Computed values

Zr4CoN5 in I4/m, no. 87, ferromagnetic (001) planes stacked antiferromagnetically by PBEsol => volume 11.4 Å³ per atom
MgCoTi2 in F-43m, no. 216 by PBEsol (remark: doubtful: a reported test of magnetic order or of stability may not show what is said of it) => largest spin moment on one atom 0.800 μB
ordered Mg0.25Zn0.75S in P-43m, no. 215 by TASK => hole mass (harmonic mean over directions) 0.534 m_e
Ta2TiNb12 in I4/m, -2.25% uniaxial strain along [001] by HSE06 => density of states within about 0.4 eV of the Fermi level 1.171 states/eV per atom, energy relative to the unstrained cell 3.705 meV/atom, uniaxial stress, positive in tension -3.097 GPa